We ran DFT (r2SCAN) on Cu₇Pt₅ [#8] ((001) biaxial strain, ε = -3%) and found that its longest Pt–X distance (X = first-shell neighbor) is 2.813 Å and its relative change in the (001) interplanar spacing is 4.317 %. When Na₂SiMoN₄ [#82] is calculated with AFQMC, the E_coh is 4.790 eV/atom. When HfPd4Al3 [R-3m] is calculated with PET-OMAD-S (machine-learned potential), the C44 is 44.00 GPa, the Poisson's ratio (Hill) is 0.369, the isotropic aggregate V_P is 4.782 km s⁻¹, the aggregate shear-wave velocity V_S is 2.177 km s⁻¹ and the Debye temperature from elastic constants is 295.6 K. We ran DFT (LDA) on SnOs₂Zr [#225] and found that its formation energy per atom is -0.2 eV/atom.